DFT results

When the reaction RhCl(CO)2* → RhCl(CO)* + CO* on Rh(211) precovered with 7.5 CH3 per nm² (1.07 nm² cell) is calculated with rev-vdW-DF2 (remark: the layer rearranges into a higher form than its reference, and a lower one may exist), the Rh-C distance in the transition state (breaking bond) is 2.52 Å, the magnitude of the transition state's imaginary frequency (rigid slab) is 246 cm-1, the net Bader charge on the adsorbate in the transition state is -0.83 e and the zero-point correction to the forward barrier is -0.05 eV.